Calculated properties

compound; symmetry; functional; calculated bandgap [eV]
FePbO3; Pm-3m; r2SCAN; 0.00